{"compound": "boron solute at the Σ5 (210)[001] coincidence-site-lattice symmetric tilt boundary in bcc molybdenum", "system": "area per solute atom of 0.89 nm²", "method": "r2SCAN", "remark": "this method missed its lab check", "E_seg at the most stable segregation site, relative to an interstitial site in bulk Mo (negative if bound) [eV]": -3.21}